Calculated properties

Crystal	Space group	Case	Theory	Remark	Result
NaC	Immm	Li-for-Na substitution, substituted fraction x = 1/16	SG4	-	substitution energy E_sub -0.19 eV
Sc6WSb2	P-62m	-	MACE-MPA-0 (machine-learned potential)	-	volume per atom 22.8 Å³/atom
Cu4Ag4Al	Cm	-	PET-OMat-S (machine-learned potential)	-	Debye temperature from elastic constants 243.4 K
LN-type ZnSnO3	-	-	v2-sregTM	-	hole conductivity effective mass (directional harmonic mean) 2.244 m₀
HfPtSi2(010) surface	Pmn2_1	17.1 Å thick layer	DFT (LDA)	doubtful	mean density of states in a window of roughly ±0.2 eV centred on E_F 0.412 states/eV per atom
Na2GeS3	P2_1/c	-	r2SCANh	-	computed largest energy gap near the Fermi level 3.681 eV; computed energy separation between the highest filled and lowest empty states 3.681 eV
Ti4InN	P2_1/m	-	BEEF-vdW	-	mean density of states in a window of roughly ±0.4 eV centred on E_F 0.916 states/eV per atom
cubic SrTiO3	Pm-3m	Mg substituting for Ti, 1 in 7	MACE-MPA-0+D3(BJ) (machine-learned potential)	-	substitution energy E_sub 5.34 eV
Sc4BiTe2Se	P2/m	-	DFT-HSE06	-	mean density of states in a window of roughly ±0.4 eV centred on E_F 0.437 states/eV per atom
MgZn2N2	P-3m1	(11-20) surface, 9.9 Å film	DFT-PBEsol	-	E_vac − E_CBM 3.99 eV
Mg3Y3Rh2Zn	P-62m	-	DFT-PBEsol	-	B_0 77 GPa
TaV5Rh2	P-4m2	neutral Rh-on-V antisite (site 1 of 2), 32-atom cell, from the pure elements	DFT-HSE06	doubtful: it includes the strain energy of another functional's geometry	formation energy -0.34 eV
SrAg2Al5	Immm	-	DFT-PBEsol	-	mean density of states in a window of roughly ±0.4 eV centred on E_F 0.297 states/eV per atom
HfGe3Si2N8	C2/m	-	DFT-r2SCAN	-	computed largest energy gap near the Fermi level 1.539 eV; computed energy separation between the highest filled and lowest empty states 1.539 eV
Ru2Cu3Pt5Al4	Amm2	-	rev-vdW-DF2	doubtful: it includes the strain energy of another functional's geometry	ΔH_f -0.25 eV atom⁻¹
PtAg3(010) surface	C2/m	5.7 Å thick layer	DFT-r2SCAN	-	mean density of states in a window of roughly ±0.2 eV centred on E_F 0.241 states/eV per atom